Simulation summary

When tetragonal MoRh3Al2 (No. 123) is calculated with vdW-DF-cx, the computed band gap is 0.00 eV.
We ran GGA-PBEsol on hexagonal NbC2 (niobium dicarbide) (No. 194) and found that its electronic density of states near the Fermi level (within about 0.4 eV) is 0.366 states/eV per atom.
When the (110) surface of Sc5SiS4 (I4/m) (5.8 Å film) is calculated with r²SCAN, the average nearest-neighbor distance is 2.525 Å, the geometric slab thickness excluding atomic radii is 4.881 Å and the shortest interatomic contact is 2.449 Å.
When the (110) face of orthorhombic BaCaCdPAs (No. 36) (12.7 Å thick film) is calculated with GGA-PBEsol, the VBM depth below vacuum is 2.99 eV.
When In4Nb2VPO16 (Imm2) is calculated with r²SCAN (remark: doubtful), the directionally averaged hole effective mass (harmonic mean) is 2.531 m_e.
We ran HSE on Ga3Al3PAs5 (P1) and found that its computed max. energy gap near E_F is 2.014 eV and its computed HOMO-LUMO energy gap ΔE_HL is 2.014 eV.
When orthorhombic WSO2 (No. 65) is calculated with r²SCAN, the theoretical density is 5.607 g cm⁻³, the average nearest-neighbor distance is 2.015 Å, the lattice parameter a is 8.500 Å, the b is 12.41 Å, the lattice constant c is 4.177 Å and the avg. distance from O to its 2 NNs is 1.964 Å.
When Si substituting for C in YAlCO (P63mc) (1 in 8) is calculated with PET-OMat-S+D3(BJ) (machine-learned potential), the substitutional energy is 1.31 eV.
We ran N12 on the (100) face of orthorhombic GdF3 (gadolinium fluoride) (No. 62) (9.8 Å thick film) and found that its magnetic moment per atom is 1.75 μB per atom.
We ran r²SCAN+SOC on substitutional Y on the Pd site in delafossite PdCoO2 (No. 166) (1-in-7 replacement) and found that its substitutional energy is -3.99 eV.
When substitutional Mn on the Fe site (next to 6 Al and 2 Ga) in orthorhombic Fe4GaAl3 (No. 47) (1-in-16 replacement) is calculated with GGA-PBEsol, the substitutional energy is 0.18 eV.
We ran GGA-PBEsol on the (100) surface of SrCo2Ga2 (P4/nmm) (8.3 Å film) and found that its surface formation energy is 1.24 J m⁻².
When monoclinic SnGe2 (No. 12) is calculated with MACE-MPA-0 (machine-learned potential), the cell volume per atom is 27.0 Å³ per atom.
We ran GGA-PBEsol on the (010) face of monoclinic Rb2CaZn2S4 (No. 12) (7.9 Å thick film) and found that its computed lowest direct bandgap is 1.585 eV.
We ran MACE-MPA-0 (machine-learned potential) on Pd6Ga6AlCd2 (R-3) and found that its transverse sound velocity v_t of the polycrystalline aggregate is 1.834 km s⁻¹ and its elastic Debye temperature θ_D is 236.0 K.
We ran MVS on tetragonal V2NbGa2 (No. 127) and found that its electronic density of states near the Fermi level (within about 0.4 eV) is 0.528 states/eV per atom.
When a (010)-oriented film of Hf3Ti2In (~13 Å thick ({110} of the parent tetragonal lattice), outermost Ti replaced by Al) is calculated with r²SCAN, the work function Φ is 4.09 eV.
When the (0001) surface of Ag8Cu (R-3) (6.9 Å film) is calculated with HISS, the computed band gap is 0.00 eV.
When substitutional Ag on the Au site (11-fold site) in orthorhombic MgAu7Al2 (No. 69) (1-in-21 replacement) is calculated with GGA-PBEsol, the substitutional energy is 0.35 eV.
When a neutral Sc-on-Ge antisite in tetragonal ScFeGe (No. 129) (periodic cell with 24 atoms) is calculated with r²SCAN, the mean radial shift ⟨Δr⟩ of the defect's first neighbours (negative if inward) is 0.124 Å and the maximum host-atom displacement is 0.177 Å.
We ran M08-SO on substitutional Rh on the Ru site in FeSi-type ruthenium monosilicide (No. 198) (1-in-16 replacement) and found that its largest local spin magnetic moment μ_spin is 0.374 μB.
When the (010) face of orthorhombic ReFeP (No. 62) (3.7 Å thick film) is calculated with TM, the electronic density of states near the Fermi level (within about 0.2 eV) is 0.876 states/eV per atom, the spin polarization ratio near the Fermi energy is -25.44 % and the largest local spin magnetic moment μ_spin is 2.403 μB.
When the (010) face of monoclinic TaNi4Ga (No. 12) (15.5 Å thick film) is calculated with GGA-PBEsol, the electronic density of states near the Fermi level (within about 0.2 eV) is 0.657 states/eV per atom.
When substitutional Cr on the Al site (6-fold site) in θ-alumina (1-in-12 replacement) is calculated with GAM (remark: doubtful: differences from other cells or methods may come from unequal k-meshes, smearings or other settings), the largest local spin magnetic moment μ_spin is 2.969 μB.